Simulation summary

* Li2TaNbO6 (space group R3), +1.6% biaxial strain in the (0001) plane: DFT-LDA hole eff. mass (directional harmonic avg.) 2.184 m_0
* Au₃Bi (space group Fm3̄m, no. 225): PBEsol+SOC average volume per atom 19.9 Å3/atom
* SrPbTi₂O₆ (space group P4/mmm, no. 123), biaxial ε∥ = +1.2%, (001) plane: DFT (PBE) average volume per atom 12.5 Å3/atom
* Cu₂SnHfO₄ (space group Cm, no. 8): rev-vdW-DF2 lattice parameter a 5.631 Å, cell parameter along the b axis 5.413 Å, lattice parameter c 7.296 Å, volumetric mass density 7.441 g/cm^3, ⟨dNN⟩ 2.103 Å, β angle of the conventional unit cell 101.5 deg
* Bi₂AlFeO₆ (space group R3, no. 146): PBE+U (remark: not the ground state) highest spin moment of any atom 4.110 μ_B
* GeSnO₃ (space group Pm3̄m, no. 221): HSE06@PBE theoretical energy gap 3.26 eV
* CaB6 (space group Pm-3m), on the lattice of LaB6: DFT (r2SCAN) longitudinal wave velocity of the polycrystalline aggregate 10.52 km s⁻¹, polycrystalline transverse sound velocity 6.097 km s⁻¹, θD from the mean sound velocity 928.0 K; vs experiment: unstrained CaB6 (Pm-3m): Debye temperature = 1085 K
* WGe₃O₈ (space group C2, no. 5): DFT-LDA theoretical energy gap 0.66 eV
* Y₃AlO₆ (space group R3, no. 146): MACE-MPA-0 (machine-learned potential) K0 151 GPa
* rutile NbO₂: DFT (PBE) density of states within about 0.2 eV of the Fermi energy 0.516 states/eV per atom
* SnSiO₄ (space group Cc, no. 9), +1.2% axial strain in the [010] direction: HSE06@PBE theoretical energy gap 4.88 eV
* MoReS₄, two-dimensional (2D) nanosheet: revPBE density of states within about 0.2 eV of the Fermi energy 0.497 states/eV per atom
* TaVS5 (space group I4mm): DFT (PBEsol) density of states within about 0.2 eV of the Fermi energy 0.594 states/eV per atom
* Pt5RuGe2Si (space group Pm): DFT (PBE) mean distance between the ruthenium site and the 4 closest atoms 2.446 Å
* rock-salt PbSe: GW (G0W0@PBE) theoretical energy gap 0.59 eV; vs experiment: band gap = 0.26 eV (NaCl type, at L)
* Ag₃Cu₃N₂ (space group P4̄m2, no. 115), -0.75% axial strain in the [110] direction: DFT (PBE) lattice parameter a 4.089 Å, lattice parameter c 8.163 Å, volumetric mass density 6.598 g/cm^3, ⟨dNN⟩ 2.007 Å, minimum distance from Cu to its nearest neighbors 1.898 Å, d_max from Cu to its first coordination shell 2.044 Å